At the r²SCAN level, AgHgAsO4 (No. 43) shows a crystallographic density Dx of 7.35 g/cm^3, a formation energy ΔEcp relative to the most competing phases of 5 meV/atom and a cohesive energy per atom of 3.38 eV/atom.